{"compound": "MgNi2RhC", "space_group": "P4/mmm", "method": "r²SCAN", "density of states at the Fermi level [per eV per atom]": 0.58}
{"compound": "iron(II) pyrophosphate", "space_group": "C2/m", "method": "r2SCAN+U", "shortest P–O distance [Å]": 1.51, "shortest Fe–O distance [Å]": 1.93}